Computed values

When Al2ZrTe4 (space group R3m, no. 160) is calculated with rev-vdW-DF2, the formation energy is -0.53 eV per atom.
We ran r2SCAN on K5NaIn2NHS5 (space group P1, no. 1) and found that its formation energy is -1.04 eV per atom.
We ran r2SCAN on PbSm2ZrO7 (space group Ama2, no. 40) and found that its formation energy is -3.01 eV per atom.
We ran r2SCAN+rVV10 on Rb8BaLa6HfO16 (space group C2/m, no. 12) and found that its formation energy is -2.83 eV per atom.
We ran r2SCAN on PdAuRe2N4 (space group Pmm2, no. 25) and found that its formation energy is -0.11 eV per atom.
When Zr3Tl2C2 (space group R-3m, no. 166) is calculated with r2SCAN, the formation energy is -0.67 eV per atom.
We ran r2SCAN+rVV10 on Ba2Sr2ZrW3O6N6 (space group Cc, no. 9) and found that its formation energy is -2.09 eV per atom.
When breithauptite (NiSb) is calculated with r2SCAN, the formation energy is -0.25 eV per atom. When it is measured, the formation enthalpy is -0.343 eV/atom (NiAs type, 298 K).
When NaTaN2 (space group Pna2_1, no. 33) is calculated with r2SCAN+rVV10, the formation energy is -1.12 eV per atom.
When Hf2CuSi2PSe (space group P4/nmm, no. 129) is calculated with r2SCAN+rVV10, the formation energy is -0.91 eV per atom.
We ran HSE06 on Mg2SnGeN4 (space group Pc, no. 7) and found that its formation energy is -0.49 eV per atom.
When Ta17Zn5 (space group P2/m, no. 10) is calculated with PBEsol, the formation energy is 0.02 eV per atom.
When CuIn11Si12Se36 (space group C2) is calculated with HSE06+D3, the formation energy is -0.55 eV per atom.
We ran r2SCAN+rVV10 on WZ AlAs and found that its formation energy is -0.60 eV per atom. In experiments on AlAs (F-43m), the formation enthalpy is -27.8 kcal/mol, or -0.603 eV/atom (298 K).
When Ba2Ca3Si2N6 (space group C2/m, no. 12) is calculated with r2SCAN, the formation energy is -1.22 eV per atom.
We ran r2SCAN+rVV10 on Mn4Se3Br2 (space group P-3m1, no. 164) and found that its formation energy is -0.86 eV per atom.
When alpha-As4S4 is calculated with r2SCAN+rVV10, the formation energy is -0.14 eV per atom. Measurements on it find a formation enthalpy of -138.1 kJ/mol (298 K).
We ran r2SCAN+U+rVV10 on NbVO5 (space group P4/n) and found that its formation energy is -2.64 eV per atom.
When CuTe (space group R3m, no. 160) (NM calculation) is calculated with r2SCAN, the formation energy is -0.06 eV per atom. In the lab, CuTe (Pmmn) shows a formation enthalpy of -6 kcal/mol (298 K).
When Y3Ni8Ge8 (space group P4/mmm, no. 123) is calculated with r2SCAN, the formation energy is -0.56 eV per atom.
We ran HSE06 on GaAl2N3 (space group Cmc21) and found that its formation energy is -1.19 eV per atom.
We ran r2SCAN+U on LiCrVO4 (space group Imma, no. 74) and found that its formation energy is -2.44 eV per atom.
We ran r2SCAN on BaBiO2(NO3) (space group Cm) and found that its formation energy is -1.49 eV per atom.
We ran r2SCAN on Cu12SbAs3 (space group R3c) and found that its formation energy is 0.03 eV per atom.
We ran r2SCAN+U+rVV10 on CuP2O6 (space group C2/c, no. 15) and found that its formation energy is -2.05 eV per atom.
We ran r2SCAN+rVV10 on UO2(SO4) (space group P21/c) and found that its formation energy is -2.35 eV per atom. In experiments on it, the formation enthalpy is -1845.1 kJ/mol (β, 298.15 K, solution calorimetry).
When Ti3NbN5 (space group Cmcm, no. 63) is calculated with PBEsol, the formation energy is -1.50 eV per atom.
We ran r2SCAN on La2PdGa (space group Pmma, no. 51) and found that its formation energy is -0.73 eV per atom.
When monoclinic Ga2Se3 is calculated with r2SCAN+rVV10, the formation energy is -0.69 eV per atom. When Ga2Se3 (phase not stated) is measured, the formation enthalpy is -406 kJ/mol (298 K, emf cell).
When Mn3Co4Al (space group I4/mmm, no. 139) is calculated with r2SCAN, the formation energy is -0.23 eV per atom.
When Zn8Sb15IF64 (space group Cm, no. 8) is calculated with rev-vdW-DF2, the formation energy is -2.32 eV per atom.
We ran r2SCAN+rVV10 on K6CdAs2Se (space group R-3m, no. 166) and found that its formation energy is -0.75 eV per atom.